Calculated properties

| Crystal | Symmetry | System | Method | Remark | Result |
|---|---|---|---|---|---|
| the gas-phase dissociation SeCl(NEt2) → Se(NEt2) + Cl | - | - | r2SCAN-D4//ωB97X-D3(BJ) | not checked against measurements | bond dissociation energy at 0 K 2.56 eV |
| the aqueous conversion of [Ce(C6H15NO3)(H2O)5]³⁺ (tricapped trigonal prismatic, doublet, ligand bound by 3 alcohol OH and 1 amine N, protonated at coordinated alcohol O ×3) to [Ce(C6H15NO3)(H2O)4]³⁺ (dodecahedral, doublet, ligand bound by 3 alcohol OH and 1 amine N, protonated at coordinated alcohol O ×3) | - | balanced by liquid water; ligand, in any protonation state: triethanolamine | ωB97M-V/SMD//B3LYP-D4 with 12 explicit outer waters and a learned potential's vibrations | not checked against measurements; unsure by about 10 kJ/mol | ΔG° at 25 °C 15.0 kJ mol⁻¹ |
| surface reaction Rh(acac)(CO)2* -> Rh(CO)2* + acac* on the (211) surface of Rh precovered with 7.3 CO per nm² | - | 1.78 nm² cell, acac: acetylacetonate | rev-vdW-DF2 | this method missed its lab check on clean surfaces' barriers; it binds differently on the clean surface | transition-state energy relative to that on the clean surface, both referenced to the gas phase 2.12 eV |
| 2H-MoTe2 (space group P63/mmc) doped with 1.6×10²¹ cm⁻³ vanadium occupying 12.5% of the molybdenum sites | - | bulk layered crystal, periodic array of neutral dopants, at the undoped r2SCAN+rVV10 lattice, no spin-orbit coupling | HSE06 on r2SCAN+rVV10 geometries | not checked against measurements; the valence band edge is ill-defined | first moment of the majority-spin V d-derived conduction-band level, measured from the VBM 1.38 eV; lower band edge of the majority-channel V d resonance in the conduction band with respect to the VBM 0.94 eV; top of the V d level in the majority-spin channel of the conduction band above the valence band maximum 1.70 eV; filling of the majority-spin V d level in the conduction band 0.0 %; V site-projected fraction of the majority-channel V d-like CB states 33 % |
| gaseous SiH2(OiPr) | - | name: dihydrido(isopropoxo)silicon | G0W0@ωB97X-D3(BJ)//ωB97X-D3(BJ) | not checked against measurements | binding energy of occupied level 19, counted from the highest, with levels of like energy grouped 22.7 eV; binding energy of occupied level 20, counted from the highest, with levels of like energy grouped 24.9 eV; binding energy of occupied level 21, counted from the highest, with levels of like energy grouped 31.2 eV |
| rock salt ZnO with Al on 8.33% of the cation sites and compensating vacancies on 4.17% of the cation sites | - | stress-free, one quasi-random Zn42Al4O48 cell | HSE06 on r2SCAN+rVV10 geometries | this method missed its lab check | calculated electronic band gap (counting any defect levels) 3.04 eV |
| Si3N4 on Si(001) | - | Si atom (bonded to 3 Si at 2.35 to 2.41 Å; 2.1 Å from the defect's centre; 5.1 Å into the Si from the interface) at a Si vacancy (charge -1; spin moment 1 μB; 3.8 Å into the Si from the interface) in a stack | PBEsol ΔSCF on HSE06 geometries | atoms' shifts narrowly missed their lab check; one small model of the interface; the mean of any spin-split line; atoms move off their sites; the frozen core made Si's shifts 12% too large in test molecules | defect-induced shift in the Si 2p binding energy of the same atom -0.85 eV |
| ordered Ga0.125Al0.875N | Cm | vanadium-on-gallium substitution, an ordered alloy | DD-RSH-CAM | this method missed its lab check on levels | full width at half maximum of the emission band at 300 K for electron capture at charge +1 0.73 eV |
| Si-F hydrolysis of Si(SiH3)3-F by H2O (halogen-etched Si cluster model, aqueous) | - | 4 further explicit waters, in pure water, associative path | ωB97M-V/C-PCM//B3LYP-D4 | this method missed its lab check | Gibbs energy of activation at 25 °C taken as the largest increase from the reactants or any preceding minimum 89.4 kJ mol⁻¹; log10 of the Eyring rate constant per bond (s⁻¹) in pure water at 25 °C -2.9 |
| amorphous GeS2 network | - | reaction Ge-S + NH3 → Ge-NH2 + H-S of one molecule with one Ge-S bond, at one 2.22 Å bond picked as typical, with the attacked Ge bonded to 4 S, and the leaving S to 2 Ge at an angle of 100° to the bond | rev-vdW-DF2 on r2SCAN+rVV10 geometries | the same calculation in r2SCAN+rVV10 missed its lab check on reaction energies; a learned potential made the glass; other bonds change too | energy of reaction from the separated gas molecule and glass, negative when energetically favored 0.78 eV |
| C_i near the Al2O3/4H-SiC(0001) interface | - | 0.5 Å into the amorphous Al2O3 from interface 2, the C face, (000-1), of 4H-SiC against Al2O3, bonded to 1 C + 3 Si at charge +2, bonded to 2 Al + 1 C + 1 Si at charge -4, Fermi level at the VBM of 4H-SiC, against graphite | r²SCAN | one site in one model; includes a wider rearrangement of the stack; not checked against measurements | defect formation energy E_f for q = 0 1.80 eV |
| polar orthorhombic Pca21 phase of HfO2 with selenium on 1.56% of the anion sites | - | stress-free, Hf32O63Se cell | HSE06 | not checked against measurements | calculated electronic band gap (counting any defect levels) 4.59 eV |